DFT results

At the HSE06 level, La on Zr's site next to N on O's site in monoclinic ZrO2 (P21/c) (charge -1, spin 1/2, on the O site with 4 Zr at a mean 2.21 Å, about C1 symmetry, nucleus: Zr with 6 O at 2.05 to 2.36 Å and 1 N at 2.19 Å, 2.19 Å from the atom with the most spin) (remark: this charge is never the stable one; the isotropic part is numerically unsure by about 3 MHz; the isotropic part lacks core polarization) shows a ⁹¹Zr isotropic hyperfine coupling constant of 10.8 MHz.
At the r2SCAN on HSE06 geometries level, a tungsten-for-hafnium substitution paired with a nitrogen-for-oxygen substitution in ordered Hf₀.₅Zr₀.₅O₂ (#7) (polar orthorhombic phase, Hf and Zr in alternate (001) planes, charge -1, spin 1, on the O site with 2 Hf and 2 Zr at a mean 2.19 Å, about C1 symmetry, nucleus: Zr with 6 O at 2.07 to 2.27 Å and 1 N at 2.09 Å, 3.4 Å from the atom with the most spin) (remark: hardly checked against measurements for such a metal; the isotropic part is numerically unsure by about 3 MHz; the isotropic part lacks core polarization; in a test radical the isotropic part was over 25% off the all-electron value) shows a ⁹¹Zr isotropic hyperfine coupling constant of -3.56 MHz.